DFT results

Task: estimate the r2SCAN on HSE06 geometries result for Zr on Si's site next to a vacancy of O in alpha-quartz SiO2 (space group P3221) (charge -1, spin 1/2, about C1 symmetry).
Answer: net spin on all the O atoms 0.24 electrons, net spin on all the Si atoms 0.14 electrons and net spin on all the Zr atoms 0.62 electrons